TASK run on V_O–2H complex near the a-Al2O3/bixbyite In2O3(001) interface, d_int = 5.2 Å (in a-Al2O3, from interface #1) (remark: one site in one model; the passivant doesn't stay bonded at the defect; includes a wider rearrangement of the stack; the same calculation in HSE06 missed its lab check) finished: +4/+2 transition level above the VBM of bixbyite In2O3 = 1.67 eV